Calculated properties

## unsupported 5-cation-layer (111) slab cleaved from ferroelectric o-Hf0.5Zr0.5O2 (Pca21), polar axis c, Hf and Zr in alternate planes, 1×2 cell, with 3 × (OH⁻ added on the positive face and H⁺ added on the negative face) per 91 Å² cell
r2SCAN on r2SCAN+rVV10 geometries results
remark: not checked against measurements; sensitive to the arrangement of H
vacuum level offset ΔE_vac (positive polar face minus negative polar face): 0.79 eV

## unsupported 8-cation-layer (011) slab cleaved from ferroelectric o-ZrO2 (Pca21), polar axis c, with 1 H2O taken up on each face per 38 Å² cell
r2SCAN on r2SCAN+rVV10 geometries results
remark: not checked against measurements; it may have no barrier to the lower form; sensitive to the arrangement of H; only metastable
vacuum level offset ΔE_vac (positive polar face minus negative polar face): -1.92 eV

## unsupported 6-cation-layer (001) slab cleaved from ferroelectric o-HfO2 (Pca21), polar axis c, with 2 H2O taken up on each face and 1 × (H⁺ taken off on the positive face and H⁺ added on the negative face) per 26 Å² cell
LDA on r2SCAN+rVV10 geometries results
remark: not checked against measurements; sensitive to the arrangement of H
vacuum level offset ΔE_vac (positive polar face minus negative polar face): 0.67 eV